r2SCAN+rVV10 predicts that monoclinic Cl4H2Si2 (#14) (on the lattice of Ge2H2Cl4) (remark: doubtful) has a CBM effective mass of 1.78 m_0.
PET-OMat-S (machine-learned potential) gives tetragonal GeN4SiZn2 (#121) a ΔHf of -0.5 eV per atom.
evGW@r2SCAN predicts that tetragonal O8Ti3Zr (#111) has a calculated min. direct gap of 4.893 eV.
Experimentally, unstrained Se2Sn (CdI2 type (C6), P-3m1) has a band gap of 1.0 eV (indirect). HSE06+D3 predicts that rhombohedral Se2Sn (#166) (+3% uniaxial strain along [11-20]) has a calculated band gap of 1.0 eV.